DFT results

Q: What does HSE06 give for O at an interstitial site adjacent to a Sb substitutional in diamond-cubic germanium in Fd-3m, #227 (remark: shallow levels aren't counted)?
A: The only stable charge is 1 e.

Q: What does HSE06 give for substitutional C on the P site adjacent to substitutional C on the P site in zincblende indium phosphide in F-43m, #216?
A: The net spin moment (charge +2) is 0 μB and the net spin moment (charge -2) is 0 μB.